r2SCAN meta-GGA predicts that RuNiZn2 [P4/mmm] has a V/N of 12.5 Å³ per atom.